Simulation summary

LaF3 in Pnma, +1% uniaxial strain along [100] | DFT (PBE) | energy relative to the unstrained cell 0.424 meV/atom | uniaxial stress, positive in tension 0.908 GPa